Crystal & Space group & Functional & Result \\
\hline
HfZrSi$_{2}$ & Pmc2$_{1}$, orthorhombic & r²SCAN & zz component of the Hf electric-field-gradient tensor in its principal axis system -3.70 ×10²¹ V/m²; η of the EFG at Hf 0.28; Hf quadrupolar coupling constant C$_{Q}$ (absolute value) 302 MHz; highest-frequency Hf NQR line 64.2 MHz; zz component of the Zr electric-field-gradient tensor in its principal axis system -1.72 ×10²¹ V/m²; η of the EFG at Zr 0.01 \\
CsLiInBr$_{3}$ & P2$_{1}$/m, monoclinic & r2SCAN+rVV10 & formation energy relative to the convex hull 69 meV/atom; cohesive energy per atom 3.04 eV atom⁻¹; ρ 3.59 g/cm³ \\
Ca$_{2}$AgSi$_{3}$ & Fmmm, orthorhombic & r²SCAN & shear modulus 49.1 GPa; Young's modulus 119 GPa; Poisson's ratio ν 0.21; ρ 3.51 g/cm³; bulk modulus 62.8 GPa; universal anisotropy index (5G_V/G$_{R}$ + K$_{V}$/K$_{R}$ − 6) 0.88 \\
Ca$_{3}$Pd$_{2}$Al$_{9}$ & Immm, orthorhombic & r²SCAN & Pd 4d PDOS per atom integrated over occupied states 9.4; DOS-weighted average of E − E$_{F}$ over occupied Pd 4d states -3.71 eV; Al 3p PDOS per atom integrated over occupied states 2.5; DOS-weighted average of E − E$_{F}$ over occupied Al 3p states -2.83 eV \\